First-principles data

- Ge2Sb2Te5 (Cm): DFT (PBE) average of the 6 shortest interatomic distances from the Sb site 3.097 Å
- NbO8SbSr4 (C2/m): DFT (PBE) average of the 6 shortest interatomic distances from the Sb site 2.239 Å
- ordered Ta0.5Nb0.5Sb (Cm): DFT (r2SCAN) average of the 6 shortest interatomic distances from the Sb site 2.803 Å
- AsPS6Sb2 (Cm): PBE+D3(BJ) average of the 6 shortest interatomic distances from the Sb site 2.763 Å